Simulation summary

Formula, Space group, Theory, Result
KGaS₂ (potassium gallium disulfide), #122, DFT-HSE06, calculated energy band gap 3.71 eV
CsPd3Se3S, P3m1, DFT-r2SCAN, net spin moment 0.10 Bohr magnetons per atom